ZrCu4Zn (F-43m)
functional: r²SCAN
room-temperature resistivity: 46.0 micro-ohm cm

YHfPd4Al2 (P-6m2)
functional: PBEsol with spin–orbit coupling
room-temperature resistivity: 21.0 micro-ohm cm

Nb5N6 (P63/mcm)
functional: r²SCAN
room-temperature resistivity: 150.0 micro-ohm cm

Ba3Ga4Si2 (C2/m)
functional: r²SCAN
room-temperature resistivity: 130.0 micro-ohm cm

MnP-type MoAs (Pnma)
functional: r²SCAN
room-temperature resistivity: 57.0 micro-ohm cm

Hf2GaN (P63/mmc)
functional: r²SCAN
room-temperature resistivity: 22.0 micro-ohm cm

CaNb2Ru3 (P4/mmm)
functional: r²SCAN
room-temperature resistivity: 33.0 micro-ohm cm

TiW3 (Immm)
functional: PBEsol with spin–orbit coupling
room-temperature resistivity: 12.0 micro-ohm cm

L12 Pt3Zn (Pm-3m)
functional: PBEsol with spin–orbit coupling
room-temperature resistivity: 25.0 micro-ohm cm

Nb4AuIn (Cmmm)
functional: r²SCAN
room-temperature resistivity: 20.0 micro-ohm cm

NaCl-type LaSb
functional: PBEsol with spin–orbit coupling
room-temperature resistivity: 44.0 micro-ohm cm

NaCl-type ScSb
functional: r²SCAN
room-temperature resistivity: 17.0 micro-ohm cm

Lu4PdGa12 (Im-3m)
functional: r²SCAN
room-temperature resistivity: 26.0 micro-ohm cm

Ti6Ni7Ga16 (Fm-3m)
functional: r²SCAN
room-temperature resistivity: 87.0 micro-ohm cm

CaZnSn (P63mc)
functional: r²SCAN
room-temperature resistivity: 38.0 micro-ohm cm

HoNi4B (P6/mmm)
functional: r²SCAN
room-temperature resistivity: 18.0 micro-ohm cm